DFT results

With ωB97X-D3(BJ), we obtain for gaseous CI4⁻ (doublet, anion of: tetraiodomethane) a q$_{Hirshfeld}$(C) of -0.16 e, a net charge on each I atom from Hirshfeld population analysis of -0.21 e, a Hirshfeld atomic spin population of carbon of 0.11 and a Hirshfeld spin population on each I atom of 0.22.

With harmonic transition-state theory on rev-vdW-DF2, we obtain for the reaction CH3C(O)CC(CH3)O* + O* → CH3C(O)CC(CH2)O* + OH* on Ir(211) (remark: this method missed its lab check on barriers) a log10 of the site-normalized forward rate constant in s⁻¹ at unit coverages, 200 °C of -2.0, a log10 of the site-normalized forward rate constant in s⁻¹ at unit coverages, 300 °C of 0.4, a log10 of the site-normalized forward rate constant in s⁻¹ at unit coverages, 400 °C of 2.2 and a log10 of the reverse rate coefficient in s⁻¹ per surface site at 300 °C, for unit coverages of the reacting species of 2.0.

Calculations on the (Sn$_{\mathrm{Zn}}$ + Mg$_{\mathrm{Zn}}$) complex in wurtzite zinc monoxide (charge +2, atom: O with 1 Sn at 1.98 Å, 1 Mg at 2.03 Å and 2 Zn at 2.08 to 2.09 Å, 2.0 Å from the defect) with DFT (r2SCAN) yield a QTAIM atomic charge of O in the ground state of -1.32 e and an O Bader charge variation ΔQ with respect to the perfect lattice of -0.05 e.

Calculations on the aqueous cleavage of the Si-O bond of Si(OH)3-OH by HO2⁻ (keeping its O-O bond) (3 extra explicit H2O, [etchant] = 1 M, associative pathway) with LC-ωPBE-D3(BJ)/SMD//B3LYP-D4 (remark: this method missed its lab check; the change with temperature is unreliable) yield a log10 of the per-bond transition state theory rate in s⁻¹ at 80 °C in 1 M etchant of 3.6.

With RPBE ΔSCF on r²SCAN+rVV10 geometries, we obtain for an F atom (bonded to Ti) of intact adsorbed TiF4 on clean (110)-oriented NiAl surface (1.08 nm⁻² coverage) (remark: its lab check passed, but had no case like this) a BE(F 1s) relative to the Fermi edge with single-line experimental calibration of 684.22 eV.

Calculations on an O vacancy (charge +1; the missing O was bonded to 1 In and 2 Zn; nearest metals In at 1.7 Å, Zn at 2.1 Å, Zn at 2.7 Å, In at 3.6 Å and In at 3.6 Å) in amorphous indium zinc oxide with an atomic In:Zn ratio of 5:1 with HSE06 on r²SCAN geometries (remark: not checked against measurements; a learned potential made the glass; this form is never the stable one in HSE06) yield a second-moment width √M$_{2}$ of the full In, Ga and H ESR hyperfine envelope of 373.7 mT, an overall ESR hyperfine broadening from In, Ga and H nuclei (standard deviation σ, single dominant nucleus excluded) of 12.6 mT and a PR_spin (fraction of cell, ≈170 atoms) of 0.031.

With ωB97M-V//ωB97X-D3(BJ), we obtain for gaseous InCl2(dmae) (name: dichloro(2-dimethylaminoethoxo)indium) an In 5s character of the excess-electron orbital in the relaxed anion of 41 %, an In 5p character of the excess-electron orbital in the relaxed anion of 22 %, a Cl 3p character of the excess-electron orbital in the relaxed anion of 22 %, an O 2p character of the excess-electron orbital in the relaxed anion of 6 %, a proportion of the additional electron's orbital in the relaxed negative ion not described by the free atoms' occupied shells of 5 % and an RMS radius of the excess-electron orbital in the relaxed anion of 2.2 Å.

With RPBE//rev-vdW-DF2, we obtain for the reaction Al(CH3CH(CH2)CH3)2(CH3CH(CH3)O)* → Al(CH3CH(CH2)CH3)(CH3CH(CH3)O)* + CH3CH(CH2)CH3* on Al-terminated Al3Ti(110) (remark: this method puts whole depositions too far uphill) a surface reaction energy ΔE, each adsorbate in its own cell of -0.43 eV.

Calculations on an In atom (bonded to 5 O; 3.37 Å from the defect) at an O vacancy (charge +2; the missing O was bonded to 3 In; nearest metals In at 2.1 Å, In at 2.5 Å, In at 3.3 Å, In at 3.4 Å and In at 3.5 Å) in non-crystalline In$_{2}$O$_{3}$ with LAK on r²SCAN geometries (remark: such values missed their lab check, which had only other elements; a learned potential made the glass; includes a lasting rearrangement of the glass) yield a ¹¹⁵In quadrupolar coupling constant C_Q of 288 MHz.

Calculations on P42/nmc tetragonal HfO$_{2}$, Gd on 12.5% of cation sites, compensating O vacancies on 3.12% of O sites (in-plane lattice fixed to the polar phase's (001) plane at -2% biaxial strain, most stable orientation of this phase, one Hf$_{28}$Gd$_{4}$O$_{62}$ special quasirandom structure) with DFT (r2SCAN) (remark: not checked against measurements; the tetragonal cell is distorted, and is tetragonal only on average) yield a shortest pseudocubic lattice parameter of 4.976 Å, a median of the three pseudocubic lattice parameters of 5.168 Å and a longest edge of the pseudocubic cell of 5.196 Å.

Calculations on a Fe$_{\mathrm{Hf}}$ center in monoclinic hafnium dioxide [#14] (charge +2, spin 3, about C1 symmetry, nucleus: O with 1 Fe at 2.04 Å and 3 Hf at 2.11 to 2.22 Å, 2.04 Å from the atom with the most spin) with DD-PBE0 on HSE06 geometries (remark: a lower, rearranged state exists) yield an isotropic ¹⁷O HFCC of -11.5 MHz, an anisotropic ¹⁷O hyperfine coupling constant b (A∥ = a + 2b) of -2.98 MHz, a ¹⁷O nuclear quadrupole coupling e²Qq/h of -1.85 MHz and a local spin population from Voronoi analysis of 0.126 electrons.

With DFT (r2SCAN), we obtain for S on N's site in beta-Si3N4 [P63/m] (on the N site with 3 Si neighbours at a mean 1.74 Å, net spin 1 μB at charge -2 and 0 μB at charge -3, in a metastable form at charge -3) (remark: it has rearranged away from the named sites; one charge is never the lowest (negative U); such energies were too low in their lab check) an E$_{opt}$ (vertical), electron photoionization to the conduction band from charge -3 of 2.07 eV, a vertical emission energy for radiative hole capture at charge state -3 of 2.92 eV and a vertical photoionization energy for hole emission from charge state -2 of 4.94 eV.

With LAK ΔSCF on r²SCAN geometries, we obtain for the nearest metal to an H on metal at an O vacancy holding one H (charge +1) in amorphous 5:1:6 indium-gallium-zinc oxide (remark: not checked against measurements; a learned potential made the glass; without the cell's charged background, about 0.2 eV higher per unit of positive charge; some sites include a lasting rearrangement of the glass) a Zn 2p binding energy minus its mean value in the defect-free film (averaged over 4 Zn sites) of 0.21 eV, a Zn 2p binding energy minus its mean value in the defect-free film (minimum over 4 Zn sites) of 0.06 eV and an E$_{b}$(Zn 2p, highest of 4 Zn sites) − E$_{b}$(Zn 2p, defect-free film mean) of 0.34 eV.

Calculations on adsorbed Al cluster of size n = 5 on Ru(0001) (lowest in energy among the heaped or upright isomers) with r²SCAN+rVV10 yield a minimum Al-Al interatomic distance in the cluster of 2.53 Å, a minimum distance to surface Ru atoms of 2.40 Å, a Hirshfeld net spin population N↑ − N↓ of the cluster of 0.0 μB and an E$_{adh}$ (vs. isolated cluster at its as-adsorbed geometry, positive if bound) of 13.68 eV.

With CCSD(T)//PBE0-D3(BJ), we obtain for the gas-phase reaction GeMe3(NiPr2) → GeMe3(NHiPr) + propene (remark: not checked against measurements) a molar enthalpy of reaction, Δ_rH_m, at 298 K of 57.5 kJ/mol.

With PBEsol + Boltzmann transport with a constant mean free path, we obtain for Ca$_{5}$Pt$_{3}$ [#140] (crystal structure from r2SCAN) (remark: the same calculation in r2SCAN missed its lab check) an initial slope dρ_H/dB of the ordinary Hall resistivity for B ∥ a at 295 K (negative if electron-like) of 0.825 ×10⁻¹⁰ m³/C, a low-field ordinary R$_{H}$ (295 K, H ∥ c) of 1.50 ×10⁻¹⁰ m³/C and a direction-averaged ordinary low-field Hall coefficient R$_{H}$ at 295 K (negative for electrons) of 1.05 ×10⁻¹⁰ m³/C.

Calculations on a Ta$_{\mathrm{Sn}}$ center in rutile tin(IV) oxide [#136] (charge state +1, free-carrier scattering neglected, defect concentration 1 × 10²⁰ cm⁻³, directionally averaged) with HSE06 (partly with r²SCAN force constants) + T-matrix and Boltzmann transport (remark: the same calculation in r2SCAN missed its lab check on dopants that give free carriers; the defect's scattering is probably a little low) yield a lattice contribution to the thermal conductivity at 200 K of 57.8 W/(m·K), a lattice contribution to the thermal conductivity at 400 K of 28.1 W/(m·K) and a lattice contribution to the thermal conductivity at 600 K of 18.6 W/(m·K).

With transition-state theory on r²SCAN+rVV10, we obtain for the reaction SiH3Cl(g) → SiH3* + Cl* (dissociative adsorption) at two bonded surface atoms (bare Ge and bare Ge) on otherwise H-passivated Ge(110) surface (lateral cell area of 1.36 nm²) (remark: this method missed its lab check on barriers) a log10 of the reaction rate per free site in s⁻¹ from the gas at 1 Torr and 300 °C of 0.3, a log10 of the reaction rate per free site in s⁻¹ from the gas at 1 Torr and 400 °C of 0.5, a log10 of the reaction rate per free site in s⁻¹ from the gas at 1 Torr and 500 °C of 0.7, a log k (base 10, s⁻¹) referenced to the adsorbed state, T = 300 °C of 7.6, a log k (base 10, s⁻¹) referenced to the adsorbed state, T = 400 °C of 8.2 and a log k (base 10, s⁻¹) referenced to the adsorbed state, T = 500 °C of 8.6.

With ωB97M-V//ωB97X-D3(BJ), we obtain for the gas-phase dissociative ionization e⁻ + GaMe2(NH2) → GaMe2 + NH2⁺ + 2 e⁻ (remark: not checked against measurements) a 0 K thermochemical threshold energy of 15.09 eV.

Calculations on atomic fluorine occupying a subsurface interstice of aluminum/iridium-terminated IrAl(110) (most stable subsurface site at depths of 2.15 to 4.3 Å, 2.0 F per nm²) with RPBE on rescaled rev-vdW-DF2 geometries (remark: the same calculation in rev-vdW-DF2 missed its lab check on pure metals; reference state: has an imaginary mode, so a lower structure may lie near) yield a relative energy (on-surface fluorine taken as zero) of 5.55 eV.

With r²SCAN+rVV10, we obtain for an S vacancy with added 2 F near the interface of amorphous SiO2 on monolayer MoS2 (within 1L MoS$_{2}$, 1.5 Å away from interface no. 1) (remark: one site in one model; the defect moves or rebonds away from this site; includes a wider rearrangement of the stack; not checked against measurements) a passivation reaction energy (negative if exothermic) exchanging atoms with F2 molecules (Fermi level at mid-gap of monolayer MoS2) of -5.91 eV and a passivation reaction energy (negative if exothermic) from 2 HF, releasing H2 (Fermi level at mid-gap of monolayer MoS2) of -0.28 eV.

Calculations on V_Ga–2H near the a-Al$_{2}$O$_{3}$/a-InGa$_{3}$Zn$_{2}$O$_{8}$ interface (within non-crystalline InGa$_{3}$Zn$_{2}$O$_{8}$, 2.2 Å from interface no. 1) with DFT (r2SCAN) (remark: one site in one model; the glass itself may hold the carrier; includes a wider rearrangement of the stack; the same calculation in HSE06 missed its lab check) yield a (+2/+1) charge transition level above the VBM of amorphous InGa$_{3}$Zn$_{2}$O$_{8}$ of 0.35 eV and a (+1/-1) charge transition level above the VBM of amorphous InGa$_{3}$Zn$_{2}$O$_{8}$ of 0.35 eV.

With HSE06 on r²SCAN geometries, we obtain for an O atom (bonded to 1 In and 3 Zn at 1.99 to 2.33 Å) in amorphous indium zinc oxide with an atomic In:Zn ratio of 1:2 (pristine, quenched model 1) (remark: such values missed their lab check; a learned potential made the glass) a ¹⁷O quadrupolar coupling constant C_Q of -2.59 MHz.

Calculations on gaseous Al(SiMe3)Cl2 (name: dichloro(trimethylsilyl)aluminium) with ωB97M-V//ωB97X-D3(BJ) yield an energy change of the cation on relaxation from the neutral geometry of -0.80 eV and an E(anion//anion) − E(anion//neutral) of -0.82 eV.

With r²SCAN on r²SCAN+rVV10 geometries, we obtain for a free-standing (001) slab of polar orthorhombic (Pca21) ZrO$_{2}$ with 6 cation layers (polarized along c, with NH$_{2}$⁻ and H⁺ bound to the positive and negative surfaces respectively, each at a coverage of 1 per 27 Å²) (remark: not checked against measurements; rough, as the bare film leaves this phase) a formation energy per pair of surface charges from the clean film and NH$_{3}$ (negative when energetically favoured) of -0.614 eV.

With ωB97X-D3(BJ), we obtain for gaseous GeI3 (name: triiodogermyl radical) a q$_{Hirshfeld}$(Ge) of 0.20 e, a net charge on each I atom from Hirshfeld population analysis of -0.07 e, a Hirshfeld atomic spin population of germanium of 0.48 and a Hirshfeld spin population on each I atom of 0.17.

Calculations on an O atom (bonded to 2 Ga and 2 Zn; 3.39 Å from the defect) at an O vacancy (charge 0; the missing O was bonded to 3 Ga; nearest metals Ga at 1.6 Å, Ga at 1.7 Å, Ga at 2.4 Å, Ga at 2.8 Å and Zn at 3.1 Å) in amorphous gallium zinc oxide with an atomic Ga:Zn ratio of 2:1 with LAK on r²SCAN geometries (remark: such values missed their lab check; a learned potential made the glass; includes a lasting rearrangement of the glass) yield a ¹⁷O quadrupolar coupling constant C_Q of -3.27 MHz.

Calculations on interstitial N in zinc-blende InSb [F-43m] with hybrid DFT (HSE06) yield a closest nitrogen–antimony distance, charge state +1 of 2.06 Å and a closest nitrogen–antimony distance, charge state 0 of 2.01 Å.

With r²SCAN+rVV10, we obtain for wurtzite AlN with In on 8.33% of the cation sites ((0001) film at -1% biaxial strain, one quasi-random Al44In4N48 cell, lowest unconstrained path found for polarization reversal in 48 formula units) a V$_{TS}$ per cation of 21.58 Å^3, an axial ratio c/a of the saddle-point configuration of 1.662 and a calculated E$_{g}$ (at the transition state) of 3.57 eV.

Calculations on iodine transfer from adsorbed SiHI to the Si-terminated TiSi(210) surface (b < c < a setting) to form adsorbed SiH with RPBE//rev-vdW-DF2 (remark: the saddle has no imaginary mode on a rigid slab) yield a barrier height from the adsorbed reactant to the transition state of 0.23 eV.

Calculations on the impurity-diffusion jump of one niobium atom into a neighboring copper vacancy in Cu (copper) [#225] (hop length 2.53 Å, hop vector (0, 0.5, 0.5) in units of the lattice vectors a, b, c) with RPBE (remark: not checked against measurements; may depend on the cell's size) yield a migration barrier of 0.41 eV.

With hybrid DFT (HSE06), we obtain for calcium- and titanium-codoped wurtzite Al$_{0.75}$Sc$_{0.25}$N, with 8.33% and 8.33% of cation sites occupied, respectively (fully relaxed, single Al$_{28}$Sc$_{12}$Ti$_{4}$Ca$_{4}$N$_{48}$ SQS) (remark: not checked against measurements) a cell parameter a of 3.304 Å and a lattice constant c of 5.015 Å.